formula & space group & system & theory & remark & result \\
\hline
SiC & P6$_3$mc, hexagonal & H_i at the 30° Si-core Shockley partial in the basal plane, 4H polytype, Burgers vector 1/3⟨1-100⟩, line along ⟨11-20⟩, glide plane (0001), core structure: glide set, with its core atoms paired along the line, one defect per 12.3 Å of line & dielectric-dependent r2SCAN hybrid on r2SCAN geometries & the same calculation in r2SCAN missed its lab check in Si & binding energy to the dislocation in charge state +1 (positive = attractive) 1.56 eV \\
Al$_2$Lu & Fd-3m, cubic & Lu$_{i}$ defect & RPBE & the same calculation in r2SCAN missed its lab check on diffusion in compounds; its lowest form is Lu on Al's site plus Al interstitial; a lower path may exist & barrier height for migration 1.62 eV; activation energy for diffusion (formation + migration), stoichiometric crystal at 300 °C 6.10 eV; migration barrier relative to the lowest metastable state along the path 0.06 eV \\